Calculated properties

PBEsol, on the structure from r²SCAN+U run on warwickite-type MgFeO₄B finished: electronic permittivity in PBEsol = 7.63
PBEsol, on the structure from r²SCANh run on monoclinic CrSrO₄ finished: electronic permittivity in PBEsol = 3.58
PBEsol, on the structure from r²SCAN+U run on V₃Ba₂O₉ (space group P2₁, #4) finished: electronic permittivity in PBEsol = 4.28
PBEsol, on the structure from r²SCAN+U run on VMgO₃ (space group Cmcm, #63) finished: electronic permittivity in PBEsol = 3.75
PBEsol, on the structure from r²SCANh run on monoclinic NbAlO₄ finished: electronic permittivity in PBEsol = 4.18